Compound	Space group	System	Method	Remark	Result
WCl6	R-3	at 8 GPa	HSE06+D3	-	calculated energy band gap 2.08 eV
orthorhombic In₂Ga₂AsSb₃	Pmm2	-	PET-OMat-S (machine-learned potential)	-	Debye characteristic temperature from elastic data 215.6 K
trigonal W₃Mo₃Al₂C₄	P-3m1	-	PET-OMat-S (machine-learned potential)	-	lowest optical-branch frequency at the BZ center (negative for an imaginary mode) 46.66 cm⁻¹
cubic Mn₃Ru	Pm-3m	-	WC	doubtful	density of states within about 0.2 eV of the Fermi energy 1.546 states/eV per atom; Fermi-surface average of v_F 3.393 10⁵ m/s
PtCo2Pd	P4mm	-	GGA-PBEsol	-	density 13.64 g cm⁻³; mean nearest-neighbour distance 2.515 Å; lattice parameter a 2.655 Å; unit-cell parameter c 7.238 Å; mean Pt-site bond distance (CN = 12) 2.691 Å
cubic BaSrHfNbO₆	F-43m	-	GGA-PBEsol	-	density of states within about 0.2 eV of the Fermi energy 0.214 states/eV per atom
Mg4AlSn	P4/mmm	-	GGA-PBEsol	-	elastic tensor component C33 66.60 GPa; elastic tensor component C44 28.85 GPa; ħω_p (directional average) 4.391 eV; free-carrier plasma energy in the ab plane 4.510 eV; c-axis Drude plasma frequency 4.143 eV; orientation-averaged ρλ product 19.30 10⁻¹⁶ Ω m²
AgIrS2	P-3m1	on the lattice of NaIrS2	HISS	-	calculated min. direct gap 2.257 eV
monoclinic Ru₄CuPtAl₆	C2/m	-	MACE-MPA-0 (machine-learned potential)	-	bulk modulus K 199 GPa
orthorhombic Rb₂Pt₃Se₄	Fmmm	-	RS-DDH	-	calculated energy band gap 2.18 eV
rhombohedral ordered Mg₀.₅Zn₀.₅Se	R-3m	-	DFT-LDA	-	lowest optical-branch frequency at the BZ center (negative for an imaginary mode) 58.38 cm⁻¹
rhombohedral CsAgF₆	R-3m	at 1.5 GPa	GGA-PBEsol	-	total (electronic + ionic) dielectric constant 4.7
MnCo2Al	Fm-3m	-	HSE	-	degree of spin polarisation around E_F -40.49 %; largest local spin magnetic moment μ_spin 3.948 μB
hexagonal InCu₃	P-6m2	-	r²SCAN+SOC	doubtful	density of states within about 0.2 eV of the Fermi energy 0.249 states/eV per atom
trigonal Ni₂Cu	P-3m1	-	PBEsol+DMFT	-	largest persistent d-electron local moment in the paramagnet 0.297 μB; largest instantaneous d-shell moment m_inst 1.022 μB; quasiparticle mass renormalization 2.207
D03 Cu₃Al	-	-	MACE-MPA-0 (machine-learned potential)	-	lowest optical-branch frequency at the BZ center (negative for an imaginary mode) 151.5 cm⁻¹